* La3Pt8Ga3 [C2/m], (112)-oriented surface: r2SCAN+rVV10 surface energy 1.3 J/m²
* La2Cu15Zn2 [R-3m]: r²SCAN G 28 GPa, Young's modulus 79 GPa
* Y2GaP [Cmcm], (010)-oriented surface: r²SCAN surface energy 0.9 J/m²
* Sm4RhCu3 [Pmm2]: r²SCAN G 19 GPa, Young's modulus 51 GPa
* Zr3PbC [Cmcm], (011) surface: r2SCAN+rVV10 surface energy 1.8 J/m²
* Nb3TeBr3Cl4 [P3m1]: r2SCAN+rVV10 static permittivity ε_s in the screened Coulomb potential of a point charge 7.1
* Sc2Mo3Si4 [Pnma]: r²SCAN volumetric mass density 5.82 g cm⁻³, energy relative to competing phases -74 meV per atom, cohesive energy 5.59 eV atom⁻¹, DOS at the Fermi level 0.26 per eV per atom
* Ruddlesden–Popper Sr3Ti2O7 [I4/mmm], (001)-oriented surface: r2SCAN+U surface energy 0.7 J/m²